Within r2SCAN+D3(BJ)-ATM, the TlRbS (11-20) surface in P3m1 (8.6 Å slab) is found to have an E_vac − E_VBM of 3.62 eV.

the PbCs2F2Cl2 (100) surface in I4/mmm (12.2 Å slab) was studied in r²SCAN, where its E_vac − E_VBM equals 5.17 eV.

Within PBEsol+D3(BJ), the (110) surface of MgSnBi2 in I-42d (9.5 Å film) is found to have an E_vac − E_VBM of 4.34 eV.

A sheet of SbAsTe3 in C2/m (1 layer) was studied in LDA, where its E_vac − E_VBM equals 4.73 eV.

the copper(III) oxide (010) surface in Fdd2 (14.9 Å slab) was studied in r²SCAN, where its E_vac − E_VBM equals 6.94 eV.

the Sr2N2Cl (010) surface in C2/c (8.1 Å slab) was studied in HSE06, where its E_vac − E_VBM equals 1.98 eV.

the NbCuO3 (010) surface in P-1 (9.0 Å slab) was studied in PBEsol, where its E_vac − E_VBM equals 5.46 eV.

Within HSEsol, a slab model of the (11-20) surface of HgSrO2 (roughly 12 Å in thickness, outermost Hg sites occupied by Mg) is found to have an E_vac − E_VBM of 5.26 eV.

An ultrathin sheet of GaInTe2 in P-3m1 (thickness of 3 layers) was studied in rVV10 (remark: doubtful), where its E_vac − E_VBM equals 5.01 eV.

Within N12-SX, the YKO2 (11-20) surface in P63/mmc (5.1 Å slab) is found to have an E_vac − E_VBM of 3.58 eV.

An ultrathin sheet of palladium phosphide sulfide in Pbcn (thickness of 2 layers) was studied in r2SCAN+rVV10, where its E_vac − E_VBM equals 5.89 eV.

the AlGaN2 (010) surface in Cm (4.7 Å slab) was studied in r²SCAN, where its E_vac − E_VBM equals 5.64 eV.

Within HSE06, the SnMn2F6 (11-20) surface in P-31m (5.5 Å slab) is found to have an E_vac − E_VBM of 6.76 eV.

Within GAM, the Ca3SiO4Br2 (010) surface in P-1 (14.6 Å slab) is found to have an E_vac − E_VBM of 5.81 eV.

the WYN3 (100) surface in Ama2 (7.5 Å slab) was studied in PBEsol, where its E_vac − E_VBM equals 4.50 eV.

The (001) surface plane of stishovite (silica) (9.4 Å slab) was studied in LDA, where its E_vac − E_VBM equals 6.84 eV. In experiments on SiO2 (amorphous), the ionisation energy is 9.4 eV.

the ZnCdMg2O4 (100) surface in I-42m (7.1 Å slab) was studied in PBEsol, where its E_vac − E_VBM equals 6.09 eV.

Within HSE06+D3, an ultrathin sheet of NbTeSeI2 in C2/m (layer number N = 1) is found to have an E_vac − E_VBM of 5.42 eV.

Within HISS+SOC, the (100) surface of CdHg2ZnS4 in I-42m (11.5 Å film) is found to have an E_vac − E_VBM of 7.36 eV.

Within LAK, the (100) surface of Ca2MoO5 in C2 (8.6 Å film) is found to have an E_vac − E_VBM of 5.48 eV.

Within MS0, the ZrCu4S4 (001) surface in I-42m (16.0 Å slab) is found to have an E_vac − E_VBM of 5.86 eV.

Within HSE06, the Ag2BaGeS4 (001) surface in I222 (11.9 Å slab) is found to have an E_vac − E_VBM of 5.68 eV.

the HoH2O2Cl (010) surface in P21/m (5.4 Å slab) was studied in PBEsol, where its E_vac − E_VBM equals 6.09 eV.

Within PBEsol, the germania (010) surface in Pna21 (14.3 Å slab) is found to have an E_vac − E_VBM of 7.93 eV.

the SnAu2SrS4 (100) surface in I222 (9.7 Å slab) was studied in vdW-DF2, where its E_vac − E_VBM equals 5.95 eV.

Within HSE06, a slab model of the (100) surface of In2Sr2O5 (~14 Å thick, indexed on the ordered crystal's axes, outermost Sr replaced by Pb) is found to have an E_vac − E_VBM of 5.42 eV.

A neutral missing Se atom (V_Se) (next to 1 As) in a sheet of AsSe2 (30-site supercell) was studied in r2SCAN+D3(BJ)-ATM (remark: doubtful), where its E_vac − E_VBM equals 5.21 eV.

Within r²SCAN, the LiCs2Sb (010) surface in Cmcm (13.1 Å slab) is found to have an E_vac − E_VBM of 2.46 eV.

A neutral missing Ta atom (V_Ta) in a sheet of TaNaOCl4 (28-site supercell) was studied in r²SCAN, where its E_vac − E_VBM equals 7.84 eV.

Within optB88-vdW, the Sr2SbSnP (010) surface in P21/m (17.6 Å slab) is found to have an E_vac − E_VBM of 3.95 eV.

the Ta2Se3 (110) surface in P21/m (5.9 Å slab) was studied in r2SCAN+SOC, where its E_vac − E_VBM equals 4.46 eV.

Within HSE06, a slab model of the (11-20) surface of ScKSe2 (~14 Å thick, indexed on the ordered crystal's axes, outermost K replaced by Rb) is found to have an E_vac − E_VBM of 4.53 eV.